CHGNet 0.3.0 (machine-learned potential) run on AgAlO2 (P63/mmc) finished: energy relative to the R-3m phase = 0.00 meV per atom
rigid-ion Morse (force field) run on LiNbO3-type magnesium titanium trioxide, -1% biaxial strain in the (10-10) plane finished: elastic strain energy = 2.386 meV per atom, average in-plane stress (σ_xx + σ_yy)/2 (tensile > 0) = -3.769 GPa
HSE06 run on Al5Bi3Se3 (#25) finished: V/N = 30.1 Å³ per atom
PBEsol+DMFT run on TaWNi (Ima2) finished: largest lasting magnetic moment of any d shell in the paramagnetic regime = 0.043 Bohr magnetons, instantaneous d-shell moment (maximum over sites) = 1.090 Bohr magnetons, quasiparticle mass enhancement = 1.067